Computed values

[LAK] BaIr2P2 (I4/mmm), r2SCAN-optimized geometry: mean Fermi velocity = 5.69 ×10⁵ m/s
[r²SCAN] Ca3Ir4Ge4 (I-43m), r2SCAN-optimized geometry: mean Fermi velocity = 2.86 ×10⁵ m/s
[HSE] LiPdGa2 (Fm-3m), r2SCAN-optimized geometry: mean Fermi velocity = 13.6 ×10⁵ m/s
[HSE] CsCl-type LuMg, r2SCAN-optimized geometry: mean Fermi velocity = 6.61 ×10⁵ m/s
[LAK] NbIrSi (Pnma), r²SCAN geometry, b < a < c setting: mean Fermi velocity = 3.39 ×10⁵ m/s
[HSE] ScAg4 (I4/m), r2SCAN structure: mean Fermi velocity = 7.63 ×10⁵ m/s
[r²SCAN + SOC] YPtSn (Pnma), r²SCAN geometry, b < a < c setting: mean Fermi velocity = 5.34 ×10⁵ m/s
[r²SCAN] SrAu2In2 (Pnma), r²SCAN geometry, b < a < c setting: mean Fermi velocity = 6.23 ×10⁵ m/s